Sn$_3$ZnO$_4$ in #25, freestanding sheet, 2-layer | PBE+D3(BJ) (remark: doubtful) | VBM depth below vacuum: 3.99 eV
WMoTe$_4$ in #51, freestanding sheet, 2-layer | DFT (PBE) | VBM depth below vacuum: 4.73 eV
CdI2-type GeI2 in P-3m1, sheet, 4 layers | rev-vdW-DF2 | VBM depth below vacuum: 5.97 eV
Ca$_2$Zn$_2$S$_3$Se in #156, (11-20)-oriented surface, 4.2 Å thick film | r2SCAN meta-GGA | VBM depth below vacuum: 5.81 eV